{"formula": "gas-phase fragmentation of the MoHCl4⁻ anion to MoHCl3⁻ and atomic chlorine", "xc": "ωB97M-V//ωB97X-D3(BJ)", "remark": "not checked against measurements", "dissociation energy at 0 K [eV]": 3.30}
{"formula": "GeOCl⁻(g) → GeO(g) + Cl⁻(g)", "xc": "ωB97M-V//ωB97X-D3(BJ)", "remark": "not checked against measurements", "dissociation energy at 0 K [eV]": 1.32}
{"formula": "the gas-phase dissociation BaF⁺ → Ba⁺ + F", "xc": "ωB97M-V//ωB97X-D3(BJ)", "remark": "not checked against measurements", "dissociation energy at 0 K [eV]": 6.47}
{"formula": "the gas-phase dissociation SiF3(OCH2CF3)⁺ → SiF2(OCH2CF3) + F⁺", "xc": "ωB97M-V//ωB97X-D3(BJ)", "remark": "not checked against measurements", "dissociation energy at 0 K [eV]": 13.11}
{"formula": "ICN⁻(g) → CN(g) + I⁻(g)", "case": "parent molecule: cyanogen iodide", "xc": "ωB97M-V//ωB97X-D3(BJ)", "remark": "not checked against measurements", "dissociation energy at 0 K [eV]": 2.21}
{"formula": "reaction CFClI⁺(g) → CClI⁺(g) + F(g)", "xc": "ωB97M-V//ωB97X-D3(BJ)", "remark": "not checked against measurements", "dissociation energy at 0 K [eV]": 5.05}
{"formula": "gas-phase reaction Al(OH)2⁻ → Al(OH) + OH⁻", "xc": "ωB97M-V//ωB97X-D3(BJ)", "remark": "not checked against measurements", "dissociation energy at 0 K [eV]": 2.95}
{"formula": "gas-phase dissociation AlH3(OMe2)⁺ → AlH3 + Me2O⁺", "xc": "ωB97M-V//ωB97X-D3(BJ)", "remark": "not checked against measurements", "dissociation energy at 0 K [eV]": 2.00}